[PBEsol] Cr5Si (space group P-3m1), (11-20) surface, no spin: E_surf = 3.11 J/m^2
[HSE06] rhombohedral RbTaO3 (space group R-3, rhombohedral): theoretical energy gap = 6.07 eV